Simulation summary

1. Heusler Co2FeGa: PBEsol net moment 1.25 μB per atom [observed: saturation moment per atom 1.29 μB]
2. Hg2Mg3SSe4 [R3m], uniaxially strained by +2.4% along [0001]: r²SCAN energy relative to the unstrained cell 3.012 meV/atom, uniaxial stress, positive in tension 1.546 GPa